Simulation summary

Task: estimate the G0W0 with spin-orbit coupling result for HfNa2Te3 (space group R-3).
Answer: computed band gap 1.59 eV

Q: What does r²SCAN+U give for BaNa6O20Ti8 (space group R-3)?
A: The density is 3.87 g/cm³ and the energy above competing phases is 41 meV/atom.

Task: estimate the DFT-r2SCAN result for CaAl2ThO6 (space group Pmma).
Answer: net moment 0.00 μB per atom

Q: What does DFT-r2SCAN give for HfN3Ta (space group R3c)?
A: The density is 11.09 g/cm³, the energy above competing phases is 40 meV/atom and the cohesive energy is 7.25 eV/atom.

Task: estimate the DFT-r2SCAN result for CsIr2Si2 (space group I4/mmm).
Answer: energy of formation -0.50 eV per atom

Task: estimate the DFT-HSE06 result for B5O6Cl3 (space group R-3c).
Answer: computed band gap 6.03 eV

Q: What does r²SCAN+rVV10 give for aluminum antimonide (space group P42/mnm)?
A: The computed band gap is 1.07 eV.
Experimentally, AlSb (F-43m) has a band gap of 1.6 eV (300 K).

Q: What does r²SCAN+U+rVV10 give for MoO6Ta2 (space group P-31m)?
A: The density is 8.66 g/cm³ and the energy above competing phases is 136 meV/atom.

Task: estimate the DFT-r2SCAN result for an Au4NbTa2(001) slab (space group I4/mmm) (slab: large).
Answer: adsorption energy of H by r2SCAN 0.20 eV, adsorption energy of Cl by r2SCAN -0.80 eV and adsorption energy of H less that of Cl by r2SCAN 0.99 eV

Q: What does DFT-r2SCAN give for AlBiO3 (space group I4/m)?
A: The shear modulus is 56 GPa and the Young's modulus is 138 GPa.

Task: estimate the DFT-r2SCAN result for a CaNPd3(111) slab (space group Pm-3m).
Answer: surface energy 0.95 J/m²

Task: estimate the r²SCAN+rVV10 result for AsNa2Rb (space group Pmmn).
Answer: volume 31.1 Å³ per atom

Task: estimate the DFT-r2SCAN result for N6RbTi5 (space group P-3m1).
Answer: density 5.22 g/cm³, energy above competing phases 39 meV/atom, cohesive energy 6.04 eV/atom and states at Fermi level 0.30 per eV per atom

Task: estimate the DFT-r2SCAN result for a PPdRh(011) slab (space group Pnma).
Answer: surface energy 1.50 J/m²

Q: What does DFT-HSE06 give for ordered Ge0.0625Si0.9375 (space group P1)?
A: The net moment is 0.00 μB per atom.

Q: What does DFT-HSE06 give for Rb2NaVSe4 (space group Fddd)?
A: The computed least direct gap is 2.21 eV and the computed band gap with spin-orbit coupling is 2.20 eV.

Q: What does DFT-HSE06 give for Li8Co7IrC32O32 (space group P-43m)?
A: The computed band gap with spin-orbit coupling is 4.81 eV.

Q: What does r²SCAN, with faces that a learned potential relaxed and DFT didn't give for Rh5HgSn6 (space group P4/mmm)?
A: The formation energy of a 5 nm particle, from slabs that a learned potential relaxed and DFT didn't is -0.113 eV per atom.

Q: What does r²SCAN+rVV10 give for barium hexafluorostannate (space group R-3)?
A: The energy of formation is -3.43 eV per atom.

Task: estimate the r²SCAN+U+rVV10 result for a copper(II) tantalate(110) slab (space group P42/mnm).
Answer: surface energy 1.26 J/m²

Q: What does DFT-r2SCAN give for Hf5N5O2 (space group C2/m)?
A: The density is 11.86 g/cm³, the energy above competing phases is 60 meV/atom, the cohesive energy is 7.44 eV/atom and the states at Fermi level is 0.08 per eV per atom.

Q: What does r²SCAN+rVV10 give for Li3Ba2AgTe4 (space group Pmc21)?
A: The bulk modulus is 34 GPa.

Q: What does DFT-r2SCAN give for B2Co2Eu (space group I4/mmm)?
A: The shear modulus is 86 GPa and the Young's modulus is 206 GPa.

Q: What does DFT-r2SCAN give for Ag9S8Sr3 (space group R3m)?
A: The density is 5.60 g/cm³, the energy above competing phases is 31 meV/atom, the cohesive energy is 3.54 eV/atom and the states at Fermi level is 0.22 per eV per atom.